{"formula": "AsH3 adsorbed on the fluorinated α-Al2O3(0001) surface with a bridging F density of 15.3 nm⁻²", "case": "molecular adsorption, coverage 0.73 nm⁻²", "xc": "r²SCAN+rVV10", "deformation energy of the surface [eV]": 0.00, "deformation energy of the adsorbate [eV]": 0.00, "interaction energy of the deformed adsorbate and surface [eV]": -0.16, "nonlocal dispersion term of the adsorption energy [eV]": -0.12, "zero-point energy change on adsorption [eV]": 0.02, "highest harmonic wavenumber of the adsorbate [cm-1]": 2209}
{"formula": "HfCl4 adsorbed on α-cristobalite SiO2(101) with 4.9 Si-CH3 per nm²", "case": "coverage 0.61 per nm², intact", "xc": "r²SCAN+rVV10", "deformation energy of the surface [eV]": 0.01, "deformation energy of the adsorbate [eV]": 0.02, "interaction energy of the deformed adsorbate and surface [eV]": -0.35, "nonlocal dispersion term of the adsorption energy [eV]": -0.25, "zero-point energy change on adsorption [eV]": 0.01, "highest harmonic wavenumber of the adsorbate [cm-1]": 395}
{"formula": "HNEtMe adsorbed on bare Si(100), with buckled dimers (p(2×2))", "case": "coverage 0.85 per nm², intact", "xc": "r²SCAN+rVV10", "deformation energy of the surface [eV]": 0.26, "deformation energy of the adsorbate [eV]": 0.13, "interaction energy of the deformed adsorbate and surface [eV]": -2.45, "nonlocal dispersion term of the adsorption energy [eV]": -0.32}
{"formula": "SiH3 on an a-HfO2 surface with an OH density of 6.7 nm⁻²", "case": "molecular adsorption, coverage 0.84 nm⁻²", "xc": "r²SCAN+rVV10", "remark": "one small patch, and a learned potential made the glass", "deformation energy of the surface [eV]": 2.19, "deformation energy of the adsorbate [eV]": 0.02, "interaction energy of the deformed adsorbate and surface [eV]": -3.15, "nonlocal dispersion term of the adsorption energy [eV]": -0.24, "zero-point energy change on adsorption [eV]": 0.16, "highest harmonic wavenumber of the adsorbate [cm-1]": 2214}
{"formula": "butanal adsorbed on bare θ-TaN(0001), ending in Ta", "case": "molecular adsorption, coverage 1.12 nm⁻²", "xc": "r²SCAN+rVV10", "remark": "the surface is metastable, as it has a lower form", "deformation energy of the surface [eV]": 0.17, "deformation energy of the adsorbate [eV]": 2.86, "interaction energy of the deformed adsorbate and surface [eV]": -6.58, "nonlocal dispersion term of the adsorption energy [eV]": -0.49}